{"formula": "clean (100) surface of TiN", "case": "reaction RuCpEt(CO)2 → Ru(C5H5)Et(CO)* + CO* (RuCpEt(CO)2 = dicarbonyl(cyclopentadienyl)(ethyl)ruthenium) at a full inhibitor layer of acetic acid (bound by AcOH → C2H3O2* + ½ H2; 5.6 per nm²), less one molecule per cell,, 1.78 nm² periodic slab, gas held at 10 Pa", "xc": "transition-state theory on optB88-vdW//r2SCAN+rVV10", "remark": "not checked against measurements; the product can fall back, so it assumes a further step that takes 1 s; with estimated vibrations", "log₁₀ of the net reaction rate per surface site (s⁻¹) at 150 °C, side reactions ignored": -21.9, "log₁₀ of the net reaction rate per surface site (s⁻¹) at 250 °C, side reactions ignored": -19.9, "log₁₀ of the net reaction rate per surface site (s⁻¹) at 350 °C, side reactions ignored": -19.3}
{"formula": "a-HfO2 with a surface OH coverage of 6.7 per nm²", "case": "reaction HfCl4 → HfCl3* + Cl* at a full inhibitor layer of butanoic acid (bound by nPrCOOH + OH* → C4H7O2* + H2O; 5.0 per nm²), 1.19 nm² periodic slab, gas held at 10 Pa", "xc": "transition-state theory on r2SCAN+rVV10", "remark": "not checked against measurements; from a constrained structure, not a true saddle; in the adsorbed product the ligand only bridges to the surface; one patch of a glass that a learned potential made; other bonds change too; the inhibitors move aside, over an unknown barrier; the product can fall back, so it assumes a further step that takes 1 s; the top may be a constrained point on the way into the layer; the top of the way in, as none of the reaction's own was located; with estimated vibrations", "log₁₀ of the net reaction rate per surface site (s⁻¹) at 150 °C, side reactions ignored": -9.2, "log₁₀ of the net reaction rate per surface site (s⁻¹) at 250 °C, side reactions ignored": -7.7, "log₁₀ of the net reaction rate per surface site (s⁻¹) at 350 °C, side reactions ignored": -7.6}
{"formula": "bare W(110)", "case": "reaction Si(OH)(OtBu)3 → Si(OtBu)3* + OH* (Si(OH)(OtBu)3 = tris(tert-butoxy)(hydroxy)silane) at a full inhibitor layer of (dimethylamino)trimethylsilane (bound by SiMe3(NMe2) → SiC5H14N* + ½ H2; 2.0 per nm²), less one molecule per cell,, 1.48 nm² cell, gas at 10 Pa", "xc": "transition-state theory on optB88-vdW//r2SCAN+rVV10", "remark": "not checked against measurements; the product can fall back, so it assumes a further step that takes 1 s; with estimated vibrations", "log₁₀ of the net reaction rate per surface site (s⁻¹) at 150 °C, side reactions ignored": -6.5, "log₁₀ of the net reaction rate per surface site (s⁻¹) at 250 °C, side reactions ignored": -5.9, "log₁₀ of the net reaction rate per surface site (s⁻¹) at 350 °C, side reactions ignored": -7.5}
{"formula": "Ru(0001) (clean surface)", "case": "reaction [C6H5O]* + Ru(tmm)(CO)3 → [C6H5O]Ru(tmm)(CO)2* + CO (Ru(tmm)(CO)3 = tricarbonyl(trimethylenemethane)ruthenium) at a full inhibitor layer of phenol (bound by phenol → C6H5O* + ½ H2; 2.5 per nm²), 1.57 nm² periodic slab, gas held at 10 Pa", "xc": "transition-state theory on r2SCAN+rVV10", "remark": "not checked against measurements; with estimated vibrations", "log₁₀ of the net reaction rate per surface site (s⁻¹) at 150 °C, side reactions ignored": -15.5, "log₁₀ of the net reaction rate per surface site (s⁻¹) at 250 °C, side reactions ignored": -12.8, "log₁₀ of the net reaction rate per surface site (s⁻¹) at 350 °C, side reactions ignored": -10.9}